When Bi3Ca2In2 in C2/m is calculated with r²SCAN+rVV10, the g(E_F) is 0.22 per eV per atom.

We ran r²SCAN+rVV10 on BaPdTe in P63/mmc and found that its dE_g/dP is 9.4 meV/GPa, its computed slope of E_g versus the natural logarithm of volume is -0.52 eV, its computed rate of change of the minimum vertical gap with the natural logarithm of volume is -1.95 eV and its bulk modulus is 55.3 GPa.

We ran DFT (r2SCAN) on Pt3Ag7 in C2/m and found that its computed band gap in the presence of spin-orbit coupling is 0.00 eV.

When Ba2Sc2Sb2As in I4/mmm is calculated with r²SCAN+rVV10, the magnitude of e²qQ/h at the Sc site is 43.0 MHz, the highest-frequency Sc NQR line is 9.15 MHz, the principal EFG component V_zz at the Sb site is -2.36 ×10²¹ V/m², the electric field gradient asymmetry η at the antimony nucleus is 0.00, the magnitude of e²qQ/h at the Sb site is 30.9 MHz and the highest-frequency Sb NQR line is 9.28 MHz.

We ran DFT (r2SCAN) on La4RhIn12 in Im-3m (remark: metallic, and in good metals electrons carry most of the heat) and found that its κ_e (Wiedemann–Franz, 300 K) is 25 W m⁻¹ K⁻¹, its Pugh ratio (K/G) is 1.58, its longitudinal sound velocity is 3.90 km/s, its transverse sound velocity is 2.28 km/s, its Debye velocity is 2.53 km/s, its characteristic Debye temperature Θ is 255 K and its theoretical minimum κ_L is 0.54 W m⁻¹ K⁻¹.

When CeK3Np2S6 in C2/m is calculated with r²SCAN+rVV10, the magnetisation μ_0M is 0.32 T.

We ran DFT (r2SCAN) on GaGe3Mn4 in R3 and found that its single-crystal elastic constant C11 is 133 GPa, its single-crystal elastic constant C12 is 48.0 GPa, its single-crystal elastic constant C13 is 54.3 GPa, its single-crystal elastic constant C33 is 129 GPa, its single-crystal elastic constant C44 is 56.6 GPa and its single-crystal elastic constant C14 is 7.7 GPa.

We ran DFT (r2SCAN) on InLaNi in C2/m and found that its real permittivity ε′ at 633 nm is 1.2 and its ε″(633 nm) is 19.